cobalt (space group #194), decohesion at a (0001) layer of nickel atoms substituting for cobalt, 1 Ni per 4 primitive in-plane unit cells (planar density 4.78 × 10¹⁴ cm⁻²), electrically neutral cell, cleaved between layers initially 1.98 Å apart, Ni on the relaxed fracture surface by DFT (PBEsol) -> net Bader charge of nickel -0.16 e, nearest Ni–Co separation 2.412 Å, z(Ni) − z(topmost host atom) 0.03 Å, local magnetic moment on Ni 0.75 Bohr magnetons
AlN2Ti (space group #141), interstitial Ni diffusion, ordered alloy by r2SCAN meta-GGA -> Q_Bader(Ni), lowest-energy state -0.29 e, magnetic moment of the nickel atom in the minimum-energy configuration 0.0 Bohr magnetons, ground-state relaxation volume 17.6 Å^3, minimum Ni-N distance in the ground state 1.82 Å, minimum Ni-Al distance in the ground state 2.07 Å, minimum Ni-Ti distance in the ground state 2.27 Å
dimolybdenum carbide (space group #60), Ni_C center by r2SCAN meta-GGA -> net Bader charge of nickel -0.98 e, local magnetic moment on Ni 0.0 Bohr magnetons, relaxation volume 9.5 Å^3, nearest Ni–Mo separation 2.27 Å
clean (010)-oriented NiSi surface (Pnma convention, b shorter than a and c), surface Ni atom (bonded to H and 4 Si; 0.1 Å above the adsorbate-free surface's top heavy atom) beside reacted SiH2I2 (split into SiH2 (on Ni and Si), I (on Ni) and I (on Si)), 0.89 nm⁻² coverage by r2SCAN on r2SCAN+rVV10 geometries (remark: the thin slab distorts; the surface is metastable, as it has a lower form; other products may be lower) -> Bader atomic charge q(Ni) in the electronic ground state -0.36 e, Bader charge of Ni with the core hole (hole charge included) 0.01 e
clean NiAl(110), surface Ni atom (bonded to 6 Al and 3 Ni, and to S of the adsorbate; 0.2 Å below the adsorbate-free surface's top heavy atom; one of 2 alike) beside reacted SF4 (split into S (on Al and Ni), 2 × F (on Al and Ni) and 2 × F (on Al)), 1.08 nm⁻² coverage by r2SCAN on r2SCAN+rVV10 geometries (remark: other products may be lower) -> Bader atomic charge q(Ni) in the electronic ground state -1.50 e, Bader charge of Ni with the core hole (hole charge included) -0.77 e
an extra Ni atom in hydrogenated amorphous silicon carbonitride (SiCN:H) with 39% H, charge -1, mean over cells' lowest sites by r2SCAN meta-GGA (remark: the glass is a bond-switching model) -> Ni Bader charge 0.11 e, total magnetisation 1 Bohr magnetons
germanium (space group #227), Ni interstitial at the (111) coherent twin boundary, in the q = 0 charge state by r2SCAN (VASP) -> Bader charge of Ni at the lowest-energy site in the fault -0.1 e, minimum Ni–Ge separation for the most stable site within the fault 2.322 Å, Bader charge on Ni in the bulk-like region far from the fault -0.1 e, shortest Ni–Ge bond length far from the fault 2.407 Å, defect relaxation volume away from the fault, in the bulk-like region 7.5 Å^3
N3Ta4 (space group #139), Ni_N center, chemically ordered alloy, energetically preferred inequivalent site by r2SCAN meta-GGA -> net Bader charge of nickel -1.50 e, local magnetic moment on Ni 0.0 Bohr magnetons, relaxation volume 9.6 Å^3, nearest Ni–Ta separation 2.32 Å
Ni_i in amorphous SiO2, charge state 0, ground-state site in each structural model, averaged over models by r2SCAN meta-GGA (remark: a learned potential made the glass) -> Ni Bader charge 0.31 e, total magnetisation 0.5 Bohr magnetons
single Ni atom on freestanding 1H-TaS2 monolayer with one S vacancy in the top S layer, adsorption site on approach from below by rev-vdW-DF2 -> Ni Bader charge 0.17 e, Hirshfeld spin population of Ni, N↑ − N↓ 0.00 Bohr magnetons, total magnetisation 0 Bohr magnetons, minimum Ni–S separation 2.11 Å, minimum Ni–Ta separation 2.62 Å
titanium trialuminide (space group #139), vacancy-mediated Ni diffusion, on the Al sublattice, in a pair with one Al vacancy by r2SCAN meta-GGA -> Q_Bader(Ni), lowest-energy state -1.67 e, magnetic moment of the nickel atom in the minimum-energy configuration 0.05 Bohr magnetons, ground-state relaxation volume -8.1 Å^3, minimum Ni-Al distance in the ground state 2.57 Å, minimum Ni-Ti distance in the ground state 2.76 Å